PBEsol gives a (100)-oriented Ca₄GeS₅ surface (space group I4) (17.7-Å-thick slab) a valence band maximum below the vacuum level of 4.30 eV. HSE06 predicts that the (001) surface of KTlCl4 (space group I41/a) (11.3 Å film) has a valence band maximum below the vacuum level of 8.67 eV. LAK gives a (010)-oriented RaSrCdSb₂ surface (space group Cmc2₁) (9.4-Å-thick slab) a valence band maximum below the vacuum level of 2.62 eV. sX-LDA gives a sheet of Sn2O3 (space group R-3) (1 layer) a valence band maximum below the vacuum level of 6.13 eV. HSE06 predicts that the (11-20) surface of In2Al2P3As (space group P3m1) (6.1 Å film) has a valence band maximum below the vacuum level of 5.99 eV. r2SCAN+SOC predicts that a sheet of WMoS3Se (remark: doubtful) has a valence band maximum below the vacuum level of 5.93 eV. HSE06 predicts that a (010) thin film of BeZnTe₂ (~8 Å thick ({11-20} of the parent hexagonal lattice), outermost Te replaced by Se) has a valence band maximum below the vacuum level of 6.08 eV. r²SCAN gives a (100) film of BeTl2SiTe4 (about 8 Å thick (on the ordered crystal's own axes), with Se for the outermost Te) a valence band maximum below the vacuum level of 5.87 eV.